DFT results

compound, space group, system, theory, remark, result, measured
rhombohedral SiTe, R3̄m, -, rev-vdW-DF2, -, density of electronic states g(E) within roughly 0.2 eV on either side of the Fermi level 0.108 states/eV per atom, -
monoclinic CaBiO₂Cl (010), P2₁/m, 10.2 Å slab, r²SCAN, -, valence band maximum below the vacuum level 5.67 eV, -
tetragonal MnCoPt₆, P4/mmm, "neutral vacancy on the cobalt sublattice, 32-atom supercell", GGA-PBEsol, not the ground state; doubtful, net spin magnetisation per cell 25.52 μB, -
BeZnGe2N4, Ama2, -, LDA, -, calculated VBM–CBM gap 1.77 eV, -
Cs3Au2I, P4/mmm, -, GGA-PBEsol, -, calculated max. energy gap near EF 1.530 eV; calculated HOMO-LUMO gap 1.530 eV, -
tetragonal Ir₄Ni₅, I4/mmm, -, r²SCAN+rVV10, -, density of electronic states g(E) within roughly 0.4 eV on either side of the Fermi level 1.367 states/eV per atom, -
thortveitite-type In₂Ge₂O₇, C2/m, "bismuth on the germanium site, 1 out of 6", DD-RSH-CAM, -, calculated HOMO-LUMO gap 2.705 eV; net spin magnetisation per cell 1 μB; highest spin moment of any atom 0.301 μB, -
BaLaAl2O6, Fm-3m, -, r²SCAN, -, cell parameter a 7.694 angstrom, -
NiB, Cmcm, -, r²SCAN, -, calculated VBM–CBM gap 0.00 eV, "band gap 0 eV (metallic, no gap)"
orthorhombic BaMnF₄ (010), Cmc2₁, 22.6 Å slab, GGA-PBEsol, not the ground state, electron affinity (EA) 2.06 eV, -
VW, P4/nmm, "(100) surface, 9.2 Å film", HSE06, -, density of electronic states g(E) within roughly 0.2 eV on either side of the Fermi level 0.751 states/eV per atom, -
monoclinic CaLaCuTe₃ (110), P2₁/m, 7.7 Å slab, GGA-PBEsol, -, valence band maximum below the vacuum level 4.37 eV, -
cubic Na₃SeH, Pm3̄m, -, rVV10, -, arithmetic mean of the Voigt and Reuss shear moduli 21.43 GPa; Hill Young's modulus EH 51.47 GPa; elastic stiffness coefficient c11 58.53 GPa; elastic stiffness coefficient c12 13.71 GPa; elastic stiffness coefficient c44 20.80 GPa; VRH Poisson's ratio 0.201, -
rhombohedral BeHgZn₂S₄ (112̄0), R3m, 5.6 Å slab, HSE06, -, calculated VBM–CBM gap 3.10 eV, -
tetragonal CaPd₄P₂, P4₂/mnm, "scandium on the calcium site, 1 out of 4", GGA-PBEsol, -, energy of substitution 0.06 eV, -
FeAl5, P21/m, "neutral Al vacancy (site 4 of 4), 36-atom cell", r²SCAN, -, mean outward relaxation of the nearest neighbours around the defect -0.046 angstrom; maximum host-atom displacement 0.226 angstrom, -